First-principles data

DFT (LDA) run on NaCl-type CaO with 4 Be substituted for Ca per 16 formula units, P1, one SQS, σ_ij = 0, pseudocubic frame with a ≤ b ≤ c (remark: the same calculation in r2SCAN+rVV10 missed its lab check) finished: wavenumber of the soft transverse optical phonon polarised along a = 305 cm^-1, polar soft-mode frequency ω_SM along b = 218 cm^-1, soft-mode frequency along the c axis = 311 cm^-1, proportion of the ionic dielectric response along a arising from the soft phonon = 0.09, soft-mode fraction of the ionic dielectric constant along b = 0.07, relative weight of the soft mode in the phonon part of the permittivity (E ∥ c) = 0.16
DFT-PBEsol run on (Sb, N) co-doped rutile TiO₂ with 1 Sb replacing Ti and 1 N replacing O in 16 formula units, stress-free Cm structure, most stable atomic arrangement found, ideal rutile cell setting (a ≤ b) (remark: the same calculation in r2SCAN+rVV10 missed its lab check; functionals disagree on whether it's polar; the cell is polar, so this may be a frozen ferroelectric's response; undoped rutile TiO2 comes out much too soft) finished: wavenumber of the soft transverse optical phonon polarised along a = 59 cm^-1, polar soft-mode frequency ω_SM along b = 59 cm^-1, soft-mode frequency along the c axis = 58 cm^-1, proportion of the ionic dielectric response along a arising from the soft phonon = 0.14, soft-mode fraction of the ionic dielectric constant along b = 0.14, relative weight of the soft mode in the phonon part of the permittivity (E ∥ c) = 0.40
DFT-PBEsol run on BaTiO₃ in the perovskite structure with 1 H_i and 1 Ti-site Al per 8 f.u., lowest-energy configuration found, zero stress, space group P1, pseudocubic axes with a ≤ b ≤ c (remark: the same calculation in r2SCAN+rVV10 missed its lab check; the cell is polar, so this may be a frozen ferroelectric's response) finished: wavenumber of the soft transverse optical phonon polarised along a = 81 cm^-1, polar soft-mode frequency ω_SM along b = 161 cm^-1, soft-mode frequency along the c axis = 158 cm^-1, proportion of the ionic dielectric response along a arising from the soft phonon = 0.67, soft-mode fraction of the ionic dielectric constant along b = 0.26, relative weight of the soft mode in the phonon part of the permittivity (E ∥ c) = 0.27
DFT-PBEsol run on perovskite-type CaTiO₃ in which 1 Ca are replaced by Bi and 1 Ca by K, per 8 formula units, lowest-energy configuration found, zero stress, space group Pm, pseudocubic axes with a ≤ b ≤ c (remark: the same calculation in r2SCAN+rVV10 missed its lab check; the perovskite cell's tilts and polarity may come from its cation order; functionals give different space groups; the cell is polar, so this may be a frozen ferroelectric's response) finished: wavenumber of the soft transverse optical phonon polarised along a = 44 cm^-1, polar soft-mode frequency ω_SM along b = 52 cm^-1, soft-mode frequency along the c axis = 52 cm^-1, proportion of the ionic dielectric response along a arising from the soft phonon = 0.30, soft-mode fraction of the ionic dielectric constant along b = 0.76, relative weight of the soft mode in the phonon part of the permittivity (E ∥ c) = 0.11
DFT-PBEsol run on rutile TiO2 with 1 Zn for Ti and 2 Ta for Ti in 16 formula units, lowest arrangement found, stress-free, space group Cm, the ideal rutile cell's axes a ≤ b (remark: the same calculation in r2SCAN+rVV10 missed its lab check; the rutile cell can't hold a distortion that may lower it; functionals disagree on how polar it is; the cell is polar, so this may be a frozen ferroelectric's response; undoped rutile TiO2 comes out much too soft) finished: wavenumber of the soft transverse optical phonon polarised along a = 52 cm^-1, polar soft-mode frequency ω_SM along b = 52 cm^-1, soft-mode frequency along the c axis = 104 cm^-1, proportion of the ionic dielectric response along a arising from the soft phonon = 0.19, soft-mode fraction of the ionic dielectric constant along b = 0.19, relative weight of the soft mode in the phonon part of the permittivity (E ∥ c) = 0.46
r2SCAN+rVV10 run on Ruddlesden-Popper Sr5Ti4O13 with 2 La for Sr and 2 Sc for Ti in 2 formula units, lowest arrangement found, stress-free, space group P-1, the ideal Ruddlesden-Popper cell's axes a ≤ b (remark: this method missed its lab check) finished: wavenumber of the soft transverse optical phonon polarised along a = 61 cm^-1, polar soft-mode frequency ω_SM along b = 122 cm^-1, soft-mode frequency along the c axis = 191 cm^-1, proportion of the ionic dielectric response along a arising from the soft phonon = 0.14, soft-mode fraction of the ionic dielectric constant along b = 0.52, relative weight of the soft mode in the phonon part of the permittivity (E ∥ c) = 0.19
r2SCAN+rVV10 run on Ruddlesden-Popper Sr5Ti4O13 with 2 K for Sr and 2 Ta for Ti in 2 formula units, lowest arrangement found, stress-free, space group C2, the ideal Ruddlesden-Popper cell's axes a ≤ b (remark: this method missed its lab check; the cell is polar, so this may be a frozen ferroelectric's response) finished: wavenumber of the soft transverse optical phonon polarised along a = 85 cm^-1, polar soft-mode frequency ω_SM along b = 85 cm^-1, soft-mode frequency along the c axis = 106 cm^-1, proportion of the ionic dielectric response along a arising from the soft phonon = 0.23, soft-mode fraction of the ionic dielectric constant along b = 0.12, relative weight of the soft mode in the phonon part of the permittivity (E ∥ c) = 0.20
DFT (LDA) run on anatase polymorph of TiO₂ with substitution of 1 Ti by Pb and 2 O by F in every 16 formula units, stress-free P4̄m2 cell, most stable atomic arrangement found, axes from the ideal anatase unit cell (a ≤ b) (remark: the same calculation in r2SCAN+rVV10 missed its lab check) finished: wavenumber of the soft transverse optical phonon polarised along a = 239 cm^-1, polar soft-mode frequency ω_SM along b = 239 cm^-1, soft-mode frequency along the c axis = 264 cm^-1, proportion of the ionic dielectric response along a arising from the soft phonon = 0.16, soft-mode fraction of the ionic dielectric constant along b = 0.16, relative weight of the soft mode in the phonon part of the permittivity (E ∥ c) = 0.14
DFT (LDA) run on TiO₂:V (anatase, 4 V in place of Ti plus 1 vacant Ti site per 16 f.u.), most stable configuration found, fully relaxed cell, C2 symmetry, ideal anatase axes with a ≤ b (remark: the same calculation in r2SCAN+rVV10 missed its lab check; the cell is polar, so this may be a frozen ferroelectric's response) finished: wavenumber of the soft transverse optical phonon polarised along a = 51 cm^-1, polar soft-mode frequency ω_SM along b = 51 cm^-1, soft-mode frequency along the c axis = 350 cm^-1, proportion of the ionic dielectric response along a arising from the soft phonon = 0.22, soft-mode fraction of the ionic dielectric constant along b = 0.22, relative weight of the soft mode in the phonon part of the permittivity (E ∥ c) = 0.65
DFT (LDA) run on a (110) superlattice of perovskite SrTiO3 and SrHfO3, 2 and 2 cation planes in turn, stress-free, space group Pc, pseudocubic axes a ≤ b (remark: the same calculation in r2SCAN+rVV10 missed its lab check; the cell is polar, so this may be a frozen ferroelectric's response; omits the quantum motion that keeps real SrTiO3 non-polar) finished: wavenumber of the soft transverse optical phonon polarised along a = 69 cm^-1, polar soft-mode frequency ω_SM along b = 69 cm^-1, soft-mode frequency along the c axis = 158 cm^-1, proportion of the ionic dielectric response along a arising from the soft phonon = 0.10, soft-mode fraction of the ionic dielectric constant along b = 0.10, relative weight of the soft mode in the phonon part of the permittivity (E ∥ c) = 0.22